Relaxed structures from a DFT study of HCOOH adsorbed on Mo(110) precovered with 8.9 Cl per nm²

They can include metastable forms and reference structures, such as a clean host or a free molecule. Learned potentials proposed many of the starting structures, and made any amorphous part.

A slab (CCl10H2Mo64O2), relaxed in rev-vdW-DF2 with the first 32 atoms held:
79
Lattice="10.9074 0 0 -3.6358 10.2836 0 0 0 25" pbc="T T F"
Mo 0 0 6
Mo 2.727 0 6
Mo 5.454 0 6
Mo 8.181 0 6
Mo -0.909 2.571 6
Mo 1.818 2.571 6
Mo 4.545 2.571 6
Mo 7.272 2.571 6
Mo -1.818 5.142 6
Mo 0.909 5.142 6
Mo 3.636 5.142 6
Mo 6.363 5.142 6
Mo -2.727 7.713 6
Mo 0 7.713 6
Mo 2.727 7.713 6
Mo 5.454 7.713 6
Mo 0.909 1.285 8.226
Mo 3.636 1.285 8.226
Mo 6.363 1.285 8.226
Mo 9.089 1.285 8.226
Mo 0 3.856 8.226
Mo 2.727 3.856 8.226
Mo 5.454 3.856 8.226
Mo 8.181 3.856 8.226
Mo -0.909 6.427 8.226
Mo 1.818 6.427 8.226
Mo 4.545 6.427 8.226
Mo 7.272 6.427 8.226
Mo -1.818 8.998 8.226
Mo 0.909 8.998 8.226
Mo 3.636 8.998 8.226
Mo 6.363 8.998 8.226
Mo 8.179 0.011 10.443
Mo 1.811 2.527 10.434
Mo 4.568 2.599 10.427
Mo 3.623 5.136 10.424
Mo 2.727 7.702 10.418
Mo 5.463 7.731 10.377
Mo 8.178 7.686 10.441
Mo 0.016 0.016 10.456
Mo 5.458 0.009 10.491
Mo -0.897 2.564 10.521
Mo 7.249 2.599 10.49
Mo 0.926 5.128 10.477
Mo 6.338 5.173 10.468
Mo 9.073 5.151 10.516
Mo 0.014 7.678 10.495
Mo -0.916 10.274 10.474
Mo 4.554 6.613 12.514
Mo 6.344 9.061 12.548
Mo 2.565 3.676 12.557
Mo 8.096 3.913 12.594
Mo -1.796 8.928 12.6
Mo 0.977 8.933 12.618
Mo 3.616 9.047 12.625
Mo 6.422 1.242 12.708
Mo 3.722 1.251 12.672
Mo 9.056 1.369 12.655
Mo -0.072 3.819 12.705
Mo 5.306 3.886 12.681
Mo -0.794 6.38 12.717
Mo 1.867 6.388 12.679
Mo 7.25 6.564 12.77
Mo 1.038 1.145 12.886
Cl 3.653 5.141 14.329
O -1.709 10.096 14.36
Cl 10.231 0.264 14.528
Cl 6.842 4.783 14.54
C 3.242 0.181 14.558
Cl 5.155 2.269 14.575
Cl 1.39 2.939 14.644
Cl 9.267 3.092 14.57
Cl -2.121 7.248 14.627
Cl 5.666 7.571 14.55
O 0.465 9.312 14.736
Cl 3.41 10.086 14.813
Cl 0.723 6.261 14.87
H 0.066 8.592 15.28
H 3.306 0.803 15.469
